Crystal	Case	Functional	Remark	Mean length of the stretching bonds [Å]	Cartesian force constant between the bond's two atoms (along the bond) [eV/Å²]
α-cristobalite SiO2(101) with OSi(CH3)3 and OH surface densities of 2.4 and 2.4 nm⁻², respectively	band of the Si-C stretch of CH3 bonded to Si (one mode per cell) at the reacting site after the step O-H* + HfCl4 → O-HfCl3* + HCl, slab model with a cell area of 1.6 nm²	r²SCAN+rVV10	one of several forms of this termination; the product may have lower forms	1.866	14.5